Task: estimate the DFT-HSE06 result for a substitutional Pt impurity at the Ge site in Ge4Se3S (No. 2) (ordered alloy, Wyckoff site 2i with 1 S and 2 Se neighbors at an average distance of 2.53 Å, chemical potentials of the pure elements) (remark: a hybrid suits this metal reservoir poorly; not checked against measurements).
Answer: formation energy with Fermi level in mid gap 0.45 eV, most stable charge with Fermi level in mid gap 0.00 e, formation energy with Fermi level at valence band top (charge +1) 0.35 eV, formation energy with Fermi level at valence band top (charge 0) 0.45 eV and formation energy with Fermi level at valence band top (charge -2) 2.05 eV

Task: estimate the rev-vdW-DF2 result for the band of the Si-O stretch of OH bonded to Si (3 modes per cell) at the reacting site after the step O-HfCl3* + N2H4 → O-HfCl2(NHNH2)* + HCl (earlier: HfCl4 binds at O-H and loses Cl as HCl) on α-cristobalite SiO2(101) surface with 4.9 single silanol groups per nm² (simulation cell of 1.6 nm²) (remark: not checked against measurements; the product may have lower forms).
Answer: infrared intensity (per cell, field normal to the surface) 84 km/mol

Task: estimate the PBEsol ΔSCF on r²SCAN+rVV10 geometries result for a C atom (in C2H5Al; bonded to 3 H and C) of the adsorbed product of the step O-H* + O-AlEt2* → (O)2AlEt* + C2H6 (earlier: AlEt3 monomer binds at O-H and loses Et as C2H6) on a-Ta2O5 with OH coverage of 4.7 nm⁻² (θ = 0.79 nm⁻²) (remark: its lab check passed, but had no case like this; one small patch, and a learned potential made the glass; the surface is metastable, as it has a lower form; the product may have lower forms).
Answer: core-level C 1s binding energy (from the vacuum level of the adsorbate-free surface, calibrated to one measured line) 289.07 eV

Q: What does HSE06 ΔSCF on r²SCAN+rVV10 geometries give for an Al atom (in C4H10AlO; bonded to C and O, and to 3 O of the surface) of reacted AlMe2(OiPr) (split into C4H10AlO (on Ga and O) and CH3 (on Ga)) on bare β-Ga2O3(010) (coverage 0.73 per nm²) (remark: its lab check passed, but had no case like this; the surface is metastable, as it has a lower form; its calibration, in a metal, may not carry over; other products may be lower)?
A: The core-level Al 2p3/2 binding energy (from the vacuum level of the adsorbate-free surface, calibrated to one measured line) is 79.00 eV.